Computed values

* La2Mg4CuAu [Amm2]: r²SCAN energy width ΔE of the hyperbolic window 0.00 eV, mean interband ε″ (800–2500 nm) 38
* Zr2NbPt [P4/mmm]: r²SCAN energy width ΔE of the hyperbolic window 0.00 eV, mean interband ε″ (800–2500 nm) 54